ordered GaTe0.5Se0.5, 2D sheet
functional: PBEsol+D3
remark: doubtful
electron affinity: 4.06 eV

TiSSe (P6_3mc), 2D sheet, 3-layer-thick film
functional: r2SCAN
remark: doubtful
electron affinity: 5.93 eV

SnO2, (001)-oriented slab, ~8 Å thick, outermost Sn replaced by Si
functional: HSE06
electron affinity: 7.09 eV

ordered Mo0.5W0.5S2 (C2/m), 2D sheet, 2-layer-thick film
functional: PBE+D3(BJ)
electron affinity: 4.09 eV

(100)-oriented α-LiSiNO surface, d_slab = 7.8 Å
functional: HSE06@PBE
electron affinity: 2.00 eV

ordered GaTe0.25Se0.75 (P2/m), 2D sheet, 2-layer-thick film
functional: PBEsol+D3(BJ)
electron affinity: 4.06 eV

Ga6Te3Se2S, 2D sheet
functional: LDA
remark: doubtful
electron affinity: 4.31 eV

SnBiSbSe4, 2D sheet
functional: r2SCAN
remark: doubtful
electron affinity: 4.95 eV

ScAgP2S6 (P-31c), sheet, 2 layers
functional: HSE06
electron affinity: 3.74 eV

(11-20)-oriented CuPt-ordered GaP0.5As0.5 surface, d_slab = 11.8 Å
functional: PBEsol+D3(BJ)
electron affinity: 4.07 eV

(10-11)-oriented CaZn2As2 surface (P-3m1), d_slab = 6.4 Å
functional: PW91
electron affinity: 3.65 eV

SnHfO3 (R-3), 2D sheet, 2-layer-thick film
functional: r2SCAN+rVV10
electron affinity: 2.52 eV